First-principles data

When C2F4 in P21/c is calculated with evGW0@r2SCAN, the theoretical min. direct gap is 9.216 eV. We ran r2SCAN on Al1 In4 N5 in Cm and found that its theoretical min. direct gap is 0.465 eV. When Cd2 Cs1 Na2 O4 Rb1 in C2 (+2.4% biaxial strain in (001), no Poisson relaxation) is calculated with r2SCAN, the theoretical min. direct gap is 1.694 eV. We ran B1WC on Si1 Sn1 in P3m1 ((0001) plane strained biaxially by -2.25%) and found that its theoretical min. direct gap is 1.520 eV.